r2SCAN gives wurtzite-stannite copper zinc tin sulfide (biaxial ε<sub>∥</sub> = -1.2%, (010) plane) a calculated band gap of 0.47 eV.
GFN1-xTB (tight binding) predicts that SnGe3Si6 (space group Imm2) (+0.75% shear strain between [001] and [010]) (remark: doubtful: the gap is so narrow that the bands may be crossed or inverted) has a calculated band gap of 0.13 eV.
evGW@r²SCAN gives Al5 As4 In1 P2 (space group Cm) a calculated band gap of 1.95 eV.
HSE06 predicts that Ge1 P4 Pd2 Si5 (space group P1) (-4.5% uniaxial strain parallel to [010]) has a calculated band gap of 0.54 eV.